Calculated properties

Formula & Space group & System & Method & Remark & Hole effective mass (harmonic mean over directions) [m0] \\
\hline
Al$_2$As$_3$Ga & Cc & - & r2SCAN & - & 0.223 \\
orthorhombic Bi2FeAlO6 & Pmm2 & +2% biaxial strain in the (001) plane, other dimensions held & r2SCAN+rVV10 & not the ground state; doubtful & 2.941 \\
ordered Cd$_{0.8}$Hg$_{0.2}$Te & Imm2 & +1% uniaxial deformation along [100] & PBEsol & doubtful: the gap is so narrow that the bands may be inverted & 0.080 \\
Al$_5$As$_5$In$_2$P$_2$ & R3m & - & PBE & - & 0.203 \\